Simulation summary

We ran linear response in r2SCAN on BiPbPt2 (space group P-6m2) and found that its λep (r2SCAN) is 0.51.
We ran r²SCAN on Y2ZnN2S (space group R3m) and found that its formation energy from the elements is -1.5 eV per atom.
When Cu3Na2KSb2 (space group R-3m) (temperature: 600, bands: hse06, doping: 20) is calculated with Boltzmann transport with scattering in proportion to the density of states (r2SCAN's bands fitted to HSE06's, with spin-orbit coupling), the Seebeck coefficient at 600 K and an electron concentration of 10²⁰ cm⁻³ with a scattering rate proportional to the density of states is -186 uV/K and the thermopower at p = 10²⁰ cm⁻³ and T = 600 K with a scattering rate proportional to the density of states is 47 uV/K.
When SnPd6MgB (space group F-43m) is calculated with a learned potential, quasi-harmonic to first order, on a structure that the potential relaxed and DFT didn't, the αL (directional avg., 300 K, ML potential) is 11.5 ×10⁻⁶ K⁻¹, the average linear CTE (300–1000 K, MLIP) is 12.1 ×10⁻⁶ K⁻¹, the Grüneisen γ (300 K, ML potential) is 2.21, the (∂P/∂T)_V at 300 K from a machine-learned interatomic potential is 5.73 MPa/K, the lattice thermal expansion coefficient (1/a)(da/dT) at 300 K with an ML potential is 11.5 ×10⁻⁶ K⁻¹ and the b-axis CTE at 300 K (ML potential) is 11.5 ×10⁻⁶ K⁻¹.
When Nb4ScHo3C8 (space group R-3m) is calculated with r²SCAN, the formation energy from the elements is -0.6 eV per atom.
When SnAu2Y2 (space group P4_2/mnm) is calculated with r²SCAN, the formation energy from the elements is -0.9 eV per atom.
When CaAl2Si2-type Cd2BaAs2 is calculated with r²SCAN, the total magnetic moment per atom is 0.0 μB/atom.
When In2PdBa (space group Cmcm) is calculated with r²SCAN, the D_calc is 7.19 g/cm³, the signed distance to the hull of all other phases (positive above) is -15 meV/atom, the E_coh per atom is 3.42 eV per atom and the Fermi-level density of states is 0.43 per eV per atom.
We ran r²SCAN on PbBaO2 (space group C2/c) and found that its m*_DOS,e is 0.74 m_0, its lightest principal electron mass is 0.45 m_0, its heaviest principal electron mass is 1.38 m_0, its CB to CB+1 separation ΔE at the CBM k-point is 1.29 eV, its m*_DOS,h is 1.36 m_0 and its smallest principal effective mass of holes is 0.66 m_0.
We ran r²SCAN on Li2Pt3Cd7 (space group P-3m1) and found that its total solar absorptance of a smooth, flat surface is 23 %, its quasi-static Q_LSPR (−ε1/ε2) at 633 nm is 2.45, its optical reflectance for 633 nm light is 82 %, its T_vis (daylight, 10 nm thick film) is 53 %, its reflectance difference between polarizations at 633 nm is 0 points and its intermediate principal plasma energy normalized to the largest is 1.
We ran r2SCAN+rVV10 on NiMgGe (space group P4/nmm) and found that its D_calc is 5.59 g/cm³, its signed distance to the hull of all other phases (positive above) is 30 meV/atom, its E_coh per atom is 3.93 eV per atom and its Fermi-level density of states is 0.56 per eV per atom.
We ran QSGW with the vertex on BeNaBN2 (space group Fmmm) and found that its QP energy gap at the vertex-corrected QSGW level is 5.76 eV and its Eg^dir (QSGW + vertex) is 6.08 eV.
When GaInSe3 (space group P6_1) is calculated with r²SCAN, the ion-clamped dielectric constant is 6.68, the wavenumber of the lowest optical phonon at the Γ point is 29 cm^-1 and the highest phonon frequency at Γ with the non-analytical term correction is 279 cm^-1.
When KLiTe (space group P4/nmm) (carriers: holes) is calculated with PBEsol, with HSE06's band energies, the hole mobility along the highest-mobility axis (full matrix elements) is 18 cm2/V·s, the basal-plane hole mobility (tetragonal, trigonal or hexagonal crystal) is 18 cm2/V·s, the μh along c (tetragonal, trigonal or hexagonal) is 0 cm2/V·s, the hole mobility weighted by the density-of-states effective mass to the power 3/2 is 25 cm2/V·s, the hole momentum relaxation time is 6 fs and the magnitude of the Seebeck coefficient at a hole concentration of 10¹⁸ cm⁻³ in that model is 520 uV/K.
We ran the Bethe-Salpeter equation (on r2SCAN's bands) on α-GaAsO4 (gap: G0W0) and found that its lowest singlet exciton binding energy from the Bethe–Salpeter equation is 0.909 eV, its energy offset ΔE of the lowest optically bright exciton from the lowest singlet state is 490 meV, its energy spacing from the lowest singlet exciton (S1) to the first nondark one is 0.000 meV, its total oscillator strength of the first bright excitonic transition is 0.78 per nm³, its polarization-maximized oscillator strength of the lowest bright excitonic transition is 2.4 per nm³ and its ΔEST is 343.8 meV.
When CaLaBe4Si4 (space group P4/mmm) is calculated with r²SCAN, the total magnetic moment per atom is 0.0 μB/atom.